With r2SCAN meta-GGA, we obtain for SrIrSn₂ in P2₁/m a plasma energy ħω_p of 4.30 eV, a root mean square (RMS) electron velocity on the Fermi surface of 6.18 ×10⁵ m/s, an interconnect figure of merit ρλ of 17.0 ×10⁻¹⁶ Ω m², a plasma frequency along the direction where it is lowest of 3.26 eV, an ωp,max of 5.00 eV and a resistivity scaling figure of merit ρλ for the best axis of 12.5 ×10⁻¹⁶ Ω m².
With r2SCAN meta-GGA, we obtain for ZrIrGa in P6̄2m an average Bader volume per Zr atom of 13.2 Å^3, an average Bader volume per Ir atom of 23.6 Å^3 and an average Bader volume per Ga atom of 14.7 Å^3.